Task: estimate the hybrid DFT (HSE06) result for F on O's site next to a vacancy of O in hexagonal La2O3 (space group P-3m1) (charge -3, spin 1, on the O site with 6 La at a mean 2.73 Å and the O site with 4 La at a mean 2.39 Å, about C1 symmetry, nucleus: La with 6 O at 2.41 to 2.94 Å, 3.71 Å from the atom with the most spin) (remark: hardly checked against measurements for such a metal; the ground state is unsure; the orbital term is left out, and may be large; the isotropic part lacks core polarization).
Answer: principal ¹³⁹La hyperfine coupling of smallest magnitude -8.68 MHz, middle eigenvalue of the ¹³⁹La hyperfine interaction tensor (ordered by absolute value) -10.1 MHz and lanthanum-139 principal hyperfine constant A<sub>zz</sub> (largest in magnitude) -19.3 MHz